Simulation summary

crystal; space group; case; theory; remark; result; measured
SnTi₂PbO₆; No. 123; at 12 GPa; SevenNet-l3i5 (machine-learned potential); -; volume 11.7 Å³ per atom; -
In2Ga2SSe3; -; sheet, -1.5% biaxial strain in its plane; GLLB-SC; doubtful; hole mass (harmonic mean over directions) 0.333 m_e; -
ZnCuCdTe₃; No. 44; -; DFT-PBEsol; -; density of states within about 0.2 eV of the Fermi level 0.435 states/eV per atom; -
ZnCd₂Pt; No. 123; -; optB88-vdW; without LO-TO splitting; top optical phonon 190 cm⁻¹; -
ZrP2S6; Fdd2; -; LAK; doubtful: it includes the strain energy of another functional's geometry; energy of formation -0.86 eV per atom; -
3R-MoS2; R3m; -1% biaxial strain in the (0001) plane; PBE+D3(BJ); -; strain normal to the (0001) plane 0.526 %; -
Cu₂Se; No. 224; at 3 GPa; hybrid DFT (HSE06); -; computed band gap 2.83 eV; Cu2Se (cubic, Fm-3m) at ambient pressure: band gap 1.4 eV (indirect)
MoP; P-6m2; +1.6% uniaxial strain along [0001]; optB88-vdW; -; "density of states within about 0.2 eV of the Fermi level 0.404 states/eV per atom; mean Fermi velocity 6.032 10⁵ m/s; energy relative to the unstrained cell 4.548 meV/atom; uniaxial stress, positive in tension 5.929 GPa"; -
InBAsSb; No. 160; -; DFT-PBE; doubtful; density of states within about 0.2 eV of the Fermi level 0.321 states/eV per atom; -
In₈P₅As₃; No. 6; -; GFN1-xTB (tight binding); -; volume 27.1 Å³ per atom; -
Co₄SiGe₃; No. 146; -; DFT-PBE; -; "lattice constant a 6.503 Å; lattice constant c 7.891 Å; density 8.305 g/cm³; mean distance to the nearest neighbour 2.348 Å; shortest distance from Ge to its first shell of neighbours 2.371 Å; longest distance from Ge to its first shell of neighbours 2.871 Å"; -
Mg₂CaAs₂; No. 164; -; RPBE; -; lowest optical phonon at the zone centre (negative if imaginary) 101.8 cm⁻¹; -